r²SCAN predicts that tetragonal SnZnO2 (space group I41/amd, no. 141) (remark: doubtful: the gap is so narrow that the bands may be inverted) has a hole mass (harmonic mean over directions) of 0.136 m_e.
r²SCAN gives Cd2Zn5S4Se3 (space group R3m) a hole mass (harmonic mean over directions) of 0.485 m_e.
GGA-PBEsol gives Na2Ag3F4Br (space group Cm) a hole mass (harmonic mean over directions) of 1.629 m_e and a highest zone-centre vibration of the computed cell of 371.8 cm⁻¹.
r²SCAN+rVV10 gives Mo3S2SeTe3 (space group Cm) a hole mass (harmonic mean over directions) of 1.115 m_e.
vdW-DF-cx predicts that monoclinic Mg2Nb2O7 (space group C2/m, no. 12) has a hole mass (harmonic mean over directions) of 1.532 m_e.
r²SCAN+rVV10 predicts that orthorhombic zinc metatitanate (space group Cmc21, no. 36) has a hole mass (harmonic mean over directions) of 1.837 m_e and an energy relative to the R-3 structure of 63.14 meV/atom.
mBJ gives monoclinic InAl2As2Sb (space group Pm, no. 6) a hole mass (harmonic mean over directions) of 0.247 m_e.
r²SCAN+rVV10 predicts that YSc2In3N6 (space group P3m1) has a hole mass (harmonic mean over directions) of 0.428 m_e.
r²SCAN+D3(BJ) gives Bi2VSbO8 (space group I-4) a hole mass (harmonic mean over directions) of 1.258 m_e and a highest zone-centre vibration of the computed cell of 797.3 cm⁻¹.
GGA-PBEsol gives CsSnAlF6 (space group P1) (remark: doubtful) a hole mass (harmonic mean over directions) of 2.131 m_e.
r²SCAN gives orthorhombic Ba2C3 (space group Pnnm, no. 58) a hole mass (harmonic mean over directions) of 0.991 m_e.
r²SCAN gives rhombohedral LiYS2 (space group R3m, no. 160) a hole mass (harmonic mean over directions) of 0.640 m_e.
M11-L predicts that Li3TaSe4 (space group P-43m) has a hole mass (harmonic mean over directions) of 1.981 m_e.
DFT-LDA gives monoclinic Mg2ZnC3N6 (space group C2/m, no. 12) a hole mass (harmonic mean over directions) of 0.989 m_e.
GGA-PBEsol gives CdPbTeO6 (space group P312) (remark: doubtful) a hole mass (harmonic mean over directions) of 1.467 m_e.
rev-vdW-DF2 predicts that triclinic NbS2F2 (space group P-1, no. 2) (remark: doubtful) has a hole mass (harmonic mean over directions) of 3.647 m_e.
AM05 predicts that Ga3Al2P4As (space group R3m) has a hole mass (harmonic mean over directions) of 0.270 m_e.
MGGAC predicts that tetragonal NaAgC2 (space group P4/mmm, no. 123) has a hole mass (harmonic mean over directions) of 0.923 m_e.
r²SCAN predicts that triclinic ZnInAlSeS3 (space group P1, no. 1) (remark: doubtful) has a hole mass (harmonic mean over directions) of 1.197 m_e.
GGA-PBEsol predicts that orthorhombic RbKBr2F2 (space group Cmcm, no. 63) (remark: doubtful) has a hole mass (harmonic mean over directions) of 1.893 m_e.
DFT-LDA predicts that tetragonal NaGaGeSe4 (space group I-4, no. 82) has a hole mass (harmonic mean over directions) of 0.804 m_e.
GGA-PBEsol gives cubic TiIrP (space group F-43m, no. 216) a hole mass (harmonic mean over directions) of 0.500 m_e, a shear modulus (Hill average) of 71.24 GPa, a Young's modulus (Hill average) of 191.4 GPa, an elastic constant C11 of 267.6 GPa and an elastic constant C12 of 170.8 GPa.
BLYP gives RbKMgGeO4 (space group I-4) a hole mass (harmonic mean over directions) of 2.799 m_e.
mBEEF gives monoclinic Y2H2O2SeS (space group Pm, no. 6) (remark: doubtful) a hole mass (harmonic mean over directions) of 1.073 m_e.